DFT results

We ran optB88-vdW//rev-vdW-DF2 on MoO2(ads) → MoO(ads) + O(ads) on the Mo(110) surface (remark: this method puts whole depositions too far uphill) and found that its reaction energy (each species adsorbed separately) is -0.01 eV.
When the gas-phase protolysis NiCp2 + CH3OH → Ni(CH3O)Cp + CpH is calculated with ωB97X-D3(BJ), the Ni-C distance (reacting bond in the first reactant) is 2.19 Å, the Ni-C Mayer bond order (reacting bond in the first reactant) is 1.87, the Hirshfeld charge on the Ni in the first reactant is 0.23 e, the H-O distance (reacting bond in the second reactant) is 0.96 Å and the H-O Mayer bond order (reacting bond in the second reactant) is 0.98.
When an In atom (bonded to 6 O; 3.30 Å from the defect) at interstitial H (charge +1; as a hydroxyl; nearest metals In at 2.5 Å, Zn at 2.6 Å, In at 2.8 Å, In at 2.8 Å and Zn at 2.8 Å) in a-InGaZnO (In:Ga:Zn = 3:1:1) is calculated with LAK on r²SCAN geometries (remark: such values missed their lab check, which had only other elements; a learned potential made the glass; includes a lasting rearrangement of the glass), the quadrupole coupling C_Q of ¹¹⁵In is 187 MHz.
When the gas-phase dissociation ZrF4(thf) → ZrF4 + THF (thf: tetrahydrofuran) is calculated with ωB97M-V//ωB97X-D3(BJ) (remark: not checked against measurements), the bond dissociation energy at 0 K is 1.01 eV.
When cubic zinc-blende Al0.75Sc0.25N with 2.08% of the cations substituted by B (zero external stress, random alloy modelled by one Al35Sc12BN48 SQS) is calculated with r²SCAN+rVV10, the effective coordination number of N is 3.8 and the mean bond length of N is 1.920 Å.
We ran HSE06 on r²SCAN geometries on an O atom (bonded to 3 In; 2.94 Å from the defect) at an O vacancy holding one H (charge -1; as H on metal; the missing O was bonded to 2 In, 1 Ga and 1 Zn; nearest metals In at 1.8 Å, In at 1.9 Å, In at 2.7 Å, In at 3.3 Å and Ga at 3.6 Å) in a-InGaZnO (In:Ga:Zn = 5:1:3) (remark: such values missed their lab check; a learned potential made the glass; it may ionize in a larger cell; metals trap two of the electrons, and in HSE06 such forms are almost never as stable as charge +1) and found that its quadrupole coupling C_Q of ¹⁷O is 5.80 MHz.
We ran RPBE ΔSCF on r²SCAN+rVV10 geometries on an O atom (in C8H10O2Ru; bonded to C, and to W of the surface) of reacted tricarbonyl(2,3-dimethylbutadiene)ruthenium (split into C8H10O2Ru (on W) and CO (on W)) on bare W(110) surface (adsorbed at an areal density of 0.88/nm²) (remark: its lab check passed, but had no case like this; other products may be lower) and found that its core-level O 1s binding energy (from the Fermi level, calibrated to one measured line) is 530.83 eV.
When the etch step (*O)SiF3 + HF(g) + H2O(g) → *OH + H2O(g) + SiF4(g) (HF breaking the last Si-O back bond, with H2O as the proton's relay; once the site has reacted with 2 HF) on amorphous SiO2 surface with 1.4 free OH/nm² (at the silicon atom originally bound to fluorine at 1.56, 1.57 and 1.58 Å and to oxygen at 1.59 Å, with the 1.59 Å bond being cleaved, 1.45 nm² slab model) is calculated with r²SCAN+rVV10 (remark: a lower adsorbed state, with the proton already passed, may exist; one patch of a glass that a learned potential made; one site of one small amorphous model; the surface is metastable, as it has a lower form), the zero-point correction to the co-adsorption energy of both molecules before reaction is 0.24 eV.
We ran one-shot HSE06 on r²SCAN+rVV10 orbitals and geometries on an M-phase (P21/c) HfO2 (-111) film with 6 layers of metal ions and vacuum on both sides (unpassivated, 44 Å² cell containing 2 Al_Hf and 1 oxygen vacancy, dopants in the first cation layer at the surface) (remark: not checked against measurements; the k-mesh can miss a band edge) and found that its ionisation energy (face near the dopants) is 7.77 eV, its ionisation energy (far face) is 7.59 eV, its electron affinity (face near the dopants) is 2.37 eV, its electron affinity (far face) is 2.20 eV and its calculated band gap (counting any surface states) is 5.40 eV.
When three-reactant thermal ALD of rhodium on the Rh(111) facet, with a [RhCl(CO)2]2 dose, then an O2 dose, then a CH3OH dose (doses: 10 Pa for 2 s then 100 Pa for 10 s then 100 Pa for 10 s, with 5 s purges) is calculated with a mean-field microkinetic model on r²SCAN+rVV10//rev-vdW-DF2 (worse than guessing on published processes) (remark: this model missed its lab check; the model has no sink for the precursor's carbon, so any that stays limits growth; the slab's lower magnetic state isn't used; no growth of Rh, with solid Rh2O3 favoured; that may be false, as this functional puts deposition too far uphill), the net Rh growth per cycle (100 °C) is 0.00 atoms/nm².
We ran PBE0-D4//rev-vdW-DF2 on solid Hf(C8H13O3)2(OiPr)2 (C8H13O3 has SMILES CC([O-])=CC(=O)OC(C)(C)C) (molecular crystal, sp. gr. C2/c, Z(primitive) = 2) (remark: the same calculation in rev-vdW-DF2 missed its lab check on differences between like compounds) and found that its static sublimation energy (no vibrations) is 119.3 kJ/mol, its sublimation enthalpy at 298 K is 115.7 kJ/mol and its D4 dispersion part of the static sublimation energy is 136.2 kJ/mol.
When a Ga atom (bonded to 4 O; to 5 O without the defect; 2.62 Å from the defect) at interstitial H (charge -1; as H on metal; nearest metals In at 1.7 Å, Ga at 2.6 Å, Zn at 2.7 Å, Ga at 2.8 Å and Zn at 3.1 Å) in a-InGaZnO (In:Ga:Zn = 2:1:3) is calculated with r²SCAN (remark: such values missed their lab check; a learned potential made the glass; usually not the lowest form at this charge; includes a lasting rearrangement of the glass), the quadrupole coupling C_Q of ⁷¹Ga is 17.4 MHz and the field-gradient asymmetry η is 0.71.
We ran HSE on F_i in GaAs (gallium arsenide) (at the energy minimum of the migration path) (remark: the same calculation in r2SCAN missed its lab check) and found that its isotropic principal value of the elastic dipole (positive if it expands the crystal) (charge -1, Fermi level at the valence band top) is 2.4 eV.
When Fe_In in bixbyite indium oxide (space group No. 206) (S6-symmetric In site, charge +2, 3 unpaired electrons, no free-carrier scattering, 1e20 defects/cm³) is calculated with HSE06 (partly with r²SCAN force constants) + T-matrix and Boltzmann transport (remark: the same calculation in r2SCAN missed its lab check on dopants that give free carriers; the defect's scattering is probably a little low; leaves out scattering by the defect's spin or reorientation; the change in the bonds probably reaches beyond the atoms calculated), the mean phonon-defect scattering rate from the force-constant change alone (0.5 THz) is 0.037 ns⁻¹, the mean phonon-defect scattering rate from the force-constant change alone (1 THz) is 0.51 ns⁻¹, the mean phonon-defect scattering rate from the force-constant change alone (1.5 THz) is 2.3 ns⁻¹, the mean phonon-defect scattering rate from the force-constant change alone (2 THz) is 6.7 ns⁻¹, the mean phonon-defect scattering rate from the force-constant change alone (3 THz) is 49 ns⁻¹ and the mean phonon-defect scattering rate from the force-constant change alone (4 THz) is 89 ns⁻¹.
We ran ωB97X-D3(BJ) on the insertion reaction Ti(CH3)Cl3 + SiH2 → Ti(SiH2Cl)(CH3)Cl2 in the gas phase and found that its Hirshfeld charge on the Ti in the product is 0.39 e and its Hirshfeld charge on the Si in the product is 0.20 e.
When the reaction 8 Al(CH3CH(CH2)CH3)3(g) + 1/2 [Ta(CH3O)5]2(g) → Al3Ta(s) + 5 Al(CH3CH(CH2)CH3)2(CH3O)(g) + 14 CH3C(CH2)CH3(g) + 7 H2(g) is calculated with ωB97M-V with measured sublimation enthalpies and rev-vdW-DF2's formation energy of the solid (remark: this method missed its lab check), the reaction enthalpy at 298 K is 8.43 eV.